Simulation summary

In<sub>3</sub>AlP<sub>2</sub>As<sub>2</sub> (P3m1, #156) / r²SCAN (remark: without LO-TO splitting) / top zone-centre optical mode: 376 cm⁻¹
Zr<sub>3</sub>SeS<sub>5</sub> (R3, #146), -1% (0001) biaxial strain / r²SCAN+D3(BJ) / mean atomic volume: 22.9 Å³/atom
In3Ga2AlSb6 (C222) / r²SCANh / calculated energy gap: 0.70 eV
Hg<sub>2</sub>Pd<sub>3</sub> (C2/m, #12) / BEEF-vdW / mean atomic volume: 18.2 Å³/atom
NaInS<sub>2</sub> (C2, #5) / r²SCAN / formation energy: -1.06 eV per atom
NaYW<sub>2</sub>O<sub>8</sub> (I-4, #82) / r²SCAN / calculated min. direct gap: 4.376 eV
WO<sub>3</sub> (tungstic oxide) (P-42<sub>1</sub>m, #113), -1.5% (001) biaxial strain / B3LYP / calculated min. direct gap: 2.534 eV; vs measured: unstrained WO3 (P21/c): smallest direct gap = 3.5 eV (direct optical gap, photoelectrochemical)
Al<sub>4</sub>AsSb<sub>3</sub> (P3m1, #156), +1.5% uniaxial deformation along [0001] / PET-OMat-S (machine-learned potential) / mean atomic volume: 28.8 Å³/atom
In<sub>2</sub>Al<sub>4</sub>AsPSb<sub>4</sub> (Cm, #8) / GGA-PBEsol / formation energy: -0.12 eV per atom
ZnGeN2 (P63/mmc) / r²SCAN (remark: doubtful) / electronic DOS in a window of about ±0.2 eV centered on the Fermi energy: 0.123 states/eV per atom
B2PSb (P-4m2) / GGA-PBEsol / calculated energy gap: 0.50 eV
W<sub>3</sub>MoS<sub>2</sub>Se<sub>6</sub> (P3m1, #156), -0.75% (0001) biaxial strain / rVV10 (remark: without LO-TO splitting) / top zone-centre optical mode: 402 cm⁻¹
ZnScAlSSe<sub>3</sub> (P1, #1) / mBJ / conduction-band effective mass: 1.06 m_e
TiNb5 (C2/m) / HSE (remark: without LO-TO splitting) / top zone-centre optical mode: 207 cm⁻¹
NaPt<sub>2</sub>S<sub>3</sub> (R-3m, #166) / HSE / mean atomic volume: 20.9 Å³/atom
ZnTl<sub>2</sub>SiSe<sub>4</sub> (I-42m, #121) / GLLB-SC / conduction-band effective mass: 0.35 m_e